Simulation summary

Q: What does r²SCAN, of the electrons alone, at long wavelengths give for TlBeF3 [Cmc21]?
A: The real part of the refractive index is 1.615 and the refractive index anisotropy (Δn) is 0.059.

Q: What does r2SCAN meta-GGA give for orthorhombic Ca8 O6 Sn1 [Cmmm, no. 65]?
A: The average volume per atom is 17.8 A^3/atom.

Q: What does DFT (PBE) give for antiperovskite Fe3SnN [Pm-3m, no. 221]?
A: The largest site-resolved magnetic moment is 1.64 μB, the net magnetization is 1.02 T, the magnitude of the spin polarization at the Fermi level is 60 % and the energy of the lowest non-ferromagnetic order relative to the ferromagnetic state is 2 meV per magnetic atom.

Task: estimate the r²SCAN with spin-orbit coupling result for cubic Os1 S1 Ti1 [F-43m, no. 216].
Answer: E_inv (r2SCAN, negative for inverted bands) -0.74 eV

Q: What does r²SCAN+rVV10 give for Ba2PdTe [R-3m]?
A: The net spin moment is 0.00 μB per atom.

Task: estimate the r2SCAN meta-GGA result for orthorhombic In2 S6 Ta3 [Amm2, no. 38].
Answer: average volume per atom 21.3 A^3/atom

Task: estimate the r2SCAN meta-GGA result for orthorhombic C1 Li1 Y1 [Cmcm, no. 63].
Answer: net spin moment 0.00 μB per atom

Q: What does r²SCAN+rVV10 give for hexagonal C1 N1 Nb2 [P-6m2, no. 187]?
A: The largest site-resolved magnetic moment is 0.03 μB, the net magnetization is 0.04 T and the magnitude of the spin polarization at the Fermi level is 6 %.